First-principles data

We ran MS-PBEl on AlGaCdSc (space group Pmmm, No. 47) (remark: doubtful: it includes the strain energy of another functional's geometry) and found that its ΔEf is -0.4 eV/atom.
We ran r²SCAN on Ga7Al (space group Fm-3m) and found that its ΔEf is 0.1 eV/atom.
We ran optB88-vdW on NbScP2 (space group R3m, No. 160) and found that its ΔEf is -1.2 eV/atom.
When TaCo3 (space group I4/mmm) is calculated with r2SCAN+rVV10, the ΔEf is -0.1 eV/atom.
When AlAuS2 (space group P42/m, No. 84) is calculated with PBEsol+D3(BJ), the ΔEf is -0.6 eV/atom.
When AlIn4SbP4 (space group Imm2, No. 44) is calculated with r²SCAN, the ΔEf is -0.4 eV/atom.
We ran r2SCAN+rVV10 on Ru2CaP2 (space group I4/mmm, No. 139) (remark: doubtful: it includes the strain energy of another functional's geometry) and found that its ΔEf is -1.0 eV/atom.
We ran PBEsol on CoCu2 (space group P-62m) and found that its ΔEf is 0.2 eV/atom.